DFT results

## orthorhombic La5Bi4Sb (space group Immm, no. 71)
r²SCAN results
formation energy per atom: -1.4 eV atom⁻¹

## cubic RbNa2Bi (space group Fm-3m, no. 225)
MACE-MPA-0 (machine-learned potential) results
mean atomic volume: 33 Å3/atom

## tetragonal AgCuHgSnTe4 (space group I-4, no. 82)
HSE results
calculated Eg (direct): 0.258 eV

## Ag3Rh3Ir6Al4 (space group Cm), at 6 GPa
r²SCAN results
cell length a: 10.69 angstrom
lattice parameter b: 7.946 angstrom
lattice parameter c: 7.173 angstrom
crystallographic density Dx: 13.87 g/cm^3
mean distance to the closest neighbouring atom: 2.549 angstrom
min. Al–1NN distance: 2.472 angstrom

## InGaSSe, sheet, biaxially strained in plane by +1.5%
r²SCAN results
CBM effective mass: 0.32 m₀

## Pd3ZnO6 (space group Cmmm)
HSE results
absorption edge at α = 10 μm⁻¹: 2.698 eV
reflectance at 589 nm: 28.92 %
refractive index n (λ = 589 nm): 3.299
k (589 nm): 0.290
refractive index n (λ = 193 nm): 1.802
k (193 nm): 1.315

## trigonal AgAuNiSn (space group P3m1, no. 156)
rev-vdW-DF2 results
formation energy per atom: 0.1 eV atom⁻¹

## orthorhombic Mn3NiAl4 (space group Pmmm, no. 47)
GGA-PBEsol results
mean atomic volume: 12 Å3/atom

## orthorhombic BaAg2SiS3Se (space group Cmm2, no. 35)
GGA-PBEsol results
mean atomic volume: 23 Å3/atom

## CuFeBi (space group P4/nmm)
GGA-PBEsol results
formation energy per atom: 0.2 eV atom⁻¹

## Mo3GaC2 (space group P63/mmc), on the lattice of V3GaC2
DFT-LDA results
DOS within ~0.4 eV of EF: 0.653 states/eV per atom

## L1₂-ordered Pt3Ag, uniaxially strained by +0.5% along [110]
WC results
remark: doubtful
DOS within ~0.2 eV of EF: 0.948 states/eV per atom

## trigonal Ni2Cu7 (space group P-31m, no. 162)
r²SCAN results
formation energy per atom: 0.0 eV atom⁻¹

## ZrSnSe4, sheet
DFT-LDA results
DOS within ~0.2 eV of EF: 0.225 states/eV per atom

## orthorhombic Ni2CuSn (space group Pmmn, no. 59)
revTPSS results
remark: doubtful: it includes the strain energy of another functional's geometry
energy difference ΔE with respect to the Fm-3m phase: -10.59 meV per atom

## monoclinic Sc4SiGeS2 (space group P2/m, no. 10)
AM05 results
mean atomic volume: 19 Å3/atom

## monoclinic Y2FeC2 (space group C2/m, no. 12), +1.5% (001) biaxial strain
GGA-PBEsol results
total magnetic moment per atom: 0.1 μB per atom

## orthorhombic Mn13Fe3 (space group Amm2, no. 38), -1.2% (100) biaxial strain
GGA-PBEsol results
remark: doubtful
cell length a: 7.095 angstrom
lattice parameter b: 6.788 angstrom
lattice parameter c: 6.923 angstrom
crystallographic density Dx: 8.783 g/cm^3
mean distance to the closest neighbouring atom: 2.412 angstrom
min. Mn–1NN distance: 2.405 angstrom

## monoclinic Lu6P3As2Bi (space group C2/m, no. 12)
r²SCAN results
crystallographic density Dx: 9.009 g/cm^3
mean distance to the closest neighbouring atom: 2.776 angstrom
cell length a: 17.57 angstrom
lattice parameter b: 4.003 angstrom
lattice parameter c: 8.094 angstrom
∠(a, c) of the conventional cell: 103.5 degrees

## monoclinic Sn4Si7C (space group Pm, no. 6)
GGA-PBEsol results
mean atomic volume: 22 Å3/atom

## rhombohedral rhenium triboride (space group R-3m, no. 166), -3% (0001) biaxial strain
r²SCAN results
mean atomic volume: 9 Å3/atom

## 1T-vanadium ditelluride
LDA+SOC results
DOS within ~0.2 eV of EF: 0.901 states/eV per atom
maximum site-projected spin moment: 0.384 μB
maximum absolute m_orb over all atomic sites: 0.000 μB

## C8H7BrO2 (space group P-1), at 4 GPa
PET-OMat-S+D3(BJ) (machine-learned potential) results
remark: without LO-TO splitting
maximum zone-center phonon frequency (no LO-TO splitting): 3183 cm⁻¹

## Bi2Si3O9 (space group P63/m), +1.5% biaxial strain in the (10-10) plane
GGA-PBEsol results
CBM effective mass: 0.79 m₀

## cubic tungsten diarsenide (space group Pa-3, no. 205)
r²SCAN results
mean atomic volume: 20 Å3/atom

## trigonal CrW3C2N2 (space group P3m1, no. 156)
r²SCAN results
DOS within ~0.2 eV of EF: 0.328 states/eV per atom

## orthorhombic VSn2 (space group Fddd, no. 70)
r²SCAN results
formation energy per atom: 0.0 eV atom⁻¹

## C16H6S6 (space group C2/c), at 6 GPa
rVV10 results
calculated band gap: 0.9 eV

## paramontroseite VO2 (space group Pnma), -2.4% biaxial strain in the (010) plane
HSE results
maximum site-projected spin moment: 0.806 μB

## orthorhombic ZrTiTa2Hf4Ge4 (space group Pmm2, no. 25)
MACE-MPA-0 (machine-learned potential) results
formation energy per atom: -0.4 eV atom⁻¹

## orthorhombic MnSnPAs (space group I212121, no. 24)
r²SCAN results
remark: not the ground state
total magnetic moment per atom: 1.0 μB per atom

## hexagonal lutetium monotelluride (space group P-6m2, no. 187), lattice fixed to that of HfTe
PBEsol+SOC results
DOS within ~0.2 eV of EF: 0.914 states/eV per atom
⟨vF⟩: 3.936 10⁵ m/s